Calculated properties

Compound & Space group & System & Theory & Remark & Defect formation energy relative to the lowest-energy C site at the Al-rich limit where a native defect becomes spontaneous [eV] & Defect formation energy relative to the lowest-energy C site at the Re-rich limit where a native defect becomes spontaneous [eV] & Formation energy relative to the most stable C site, at the midpoint of the chemical potential range [eV] \\
\hline
Al6Re & Cmcm & interstitial C next to a vacancy of Al, vacancy on the 8f Al site & r2SCAN meta-GGA & not checked against measurements & 2.17 & 0.76 & 0.98 \\